Within r2SCAN+rVV10, Pr4BiPdTe3 (space group R3m) is found to have a mass density of 7.53 g/cm³, a ΔE vs. competing phases of 62 meV per atom and an electronic DOS g(EF) of 0.46 per eV per atom.